Calculated properties

formula	symmetry	case	theory	result
Ac2RuO5	I4/m	-	DFT (r2SCAN)	E above hull 0.0 meV atom⁻¹; cohesive energy (E_coh) 6.23 eV atom⁻¹; ρ 8.12 g/cm^3; SOC-corrected formation energy -2.784 eV atom⁻¹
AuPClF3	Pnma	-	r2SCAN+rVV10	compression modulus 15 GPa
CsPuGeSe4	P-1	-	r2SCAN+rVV10	NN Ge–Se separation 2.33 Å; NN Pu–Se separation 2.95 Å; NN Cs–Se separation 3.49 Å
CoTeCl	C2/m	-	r2SCAN+rVV10	effective mass of electrons 0.84 mₑ
CaIn2Bi2	Cmcm	-	r2SCAN+rVV10	optical dielectric constant (real part, 633 nm) -18; imaginary part of the dielectric function at 633 nm 28
K2TlMoF6	P21/c	-	r2SCAN+U	NN Mo–F separation 2.07 Å; NN K–F separation 2.62 Å; NN Tl–F separation 2.65 Å
Y10IrSb5	Pmc21	-	r2SCAN+rVV10	Y 4d electron count per atom (filled states) 2.1; occupied Y 4d band centre relative to E_F -2.05 eV; Ir 5d electron count per atom (filled states) 7.9; occupied Ir 5d band centre relative to E_F -2.87 eV; Sb 5s electron count per atom (filled states) 1.5; occupied Sb 5s band centre relative to E_F -9.89 eV
Pd4CuAl	Cmmm	-	DFT (r2SCAN)	V_zz(Cu) -1.69 ×10²¹ V/m²; asymmetry parameter of the electric field gradient at Cu 0.21; magnitude of e²qQ/h at the Cu site 8.98 MHz; position of the highest-frequency peak in the copper NQR spectrum 4.52 MHz; V_zz(Al) -0.44 ×10²¹ V/m²; asymmetry parameter of the electric field gradient at Al 0.04
Eu11Zn6Sb12	C2/m	121Sb nuclear gamma resonance (NGR) spectrum	r2SCAN+rVV10	site-averaged isomer shift δ_IS (rel. to InSb) 1.07 mm/s
HgCr(SeO4)2	C2/m	-	DFT (r2SCAN)	mean atomic volume 14.3 Å³/atom
PrAgSn	P63mc	-	DFT (r2SCAN)	interband ε_2 at 3 eV 13; interband ε_2 at 5 eV 7.7
Au5Sn7	C2/m	-	DFT (r2SCAN)	optical absorption per unit volume of a small spherical particle in water between 400 and 700 nm 8.2 μm²/μm³; optical absorption per unit volume of a small spherical particle in water between 700 and 1350 nm 1.8 μm²/μm³